DFT results

orthorhombic Hf3SnSi2Ge2O16 (space group Pmm2, orthorhombic) by HSEsol → calculated E_gap 3.20 eV
Al4P3As (space group R3m), (11-20) surface, 7.8 Å film by HSE06 hybrid DFT → calculated lowest direct band-gap energy E_dir 2.253 eV
rhombohedral GaAlPSb (space group R3m, rhombohedral) by PET-MAD-S 1.6+D3(BJ) (machine-learned potential) (remark: without LO-TO splitting) → maximum zone-center phonon frequency (no LO-TO splitting) 379 1/cm
monoclinic H4FeO2Cl2(110) (space group C2/m, monoclinic), 5.8 Å film by r2SCAN meta-GGA → net magnetic moment μ 0.44 Bohr magnetons per atom
cubic MoAl12 (space group Im-3, cubic), neutral Al vacancy, 26-atom cell by DFT (PBE) → mean outward displacement of first-shell atoms from the defect site -0.025 Å, largest host-atom relaxation distance 0.246 Å
orthorhombic InGa2PAs2 (space group Imm2, orthorhombic) by DFT (PBE) → mean atomic volume 24.5 Å³ per atom
tetragonal Cu2TlSe2(100) (space group I4/mmm, tetragonal), 7.6 Å film by r2SCAN+SOC → density of states N(E) averaged over approximately EF ± 0.2 eV 0.495 states/eV per atom
orthorhombic CdZn2Se3(010) (space group Imm2, orthorhombic), 6.2 Å film by PBEsol+D3(BJ) → conduction band minimum below the vacuum level 3.67 eV
orthorhombic Co3NiSi8 (space group Pmmm, orthorhombic), neutral Co vacancy (site 1 of 2), 24-atom cell, from the pure elements by DFT (PBE) → E_f 2.52 eV
monoclinic Pd4SiGe3 (space group Pm, monoclinic) by PET-OMAD-S (machine-learned potential) → incompressibility 141 GPa
B2 ScAl (space group Pm-3m) by DFT (PBEsol) → incompressibility 82 GPa
hexagonal AuCuSn2 (space group P-6m2, hexagonal), Bi-for-Sn substitution (next to 6 Au), 1 in 16 by PET-MAD-S 1.6 (machine-learned potential) → ΔE_sub 0.34 eV
rhombohedral AgAl(11-20) (space group R-3m, rhombohedral), 8.8 Å film by EAM (force field) → γ_surf 1.12 J/m^2
monoclinic In2Sn(010) (space group C2/m, monoclinic), 5.0 Å film by DFT (PBE) (remark: doubtful: it includes the strain energy of another functional's geometry) → γ_surf 0.33 J/m^2
tetragonal hafnium(IV) silicate(110) (space group I41/amd, tetragonal), 11.6 Å film by PW91 → conduction band minimum below the vacuum level 3.35 eV
monoclinic GaAl2As3 (space group C2/m, monoclinic), neutral antisite As on the Al sublattice, 30-atom cell, from the pure elements by DFT (PBE) (remark: doubtful: it includes the strain energy of another functional's geometry) → E_f 0.79 eV
berndtite (stannic sulfide) (space group P-3m1, trigonal), Sb-for-Sn substitution, under -2.4% of biaxial strain in the (0001) plane, 1 in 9 by DFT-LDA (remark: doubtful) → total magnetic moment per cell 0.004 μ_B, max. atomic spin moment ms 0.000 μ_B
perovskite magnesium metagermanate(100), 10.3 Å film by DFT (PBEsol) → γ_surf 1.47 J/m^2
W3PdGe2Si3 (space group Fmm2) by PET-MAD-S 1.6 (machine-learned potential) → G_Hill 93.43 GPa, Hill-averaged Young's modulus 242.5 GPa, highest Γ-point phonon frequency of the simulation cell 312.2 1/cm
orthorhombic NbMo (space group Cmm2, orthorhombic), neutral Nb vacancy (site 3 of 3), 24-atom cell, Nb-rich by MACE-MPA-0 (machine-learned potential) → E_f 3.55 eV
TiW2 (space group P-3m1), (11-20) surface, 11.1 Å film by PW91 (remark: doubtful: it includes the strain energy of another functional's geometry) → γ_surf 2.58 J/m^2
trigonal AlBN2(11-20) (space group P3m1, trigonal), 8.6 Å film by DFT (PBEsol) → calculated E_gap 2.70 eV
orthorhombic MgCd2ZnO4 (space group Amm2, orthorhombic) by DFT (PBEsol) → unit-cell parameter a 3.374 Å, length of lattice vector b 6.730 Å, lattice constant c 9.801 Å
rhombohedral Cd2SSe(11-20) (space group R3m, rhombohedral), 4.3 Å film by HSE06@PBE → calculated lowest direct band-gap energy E_dir 2.806 eV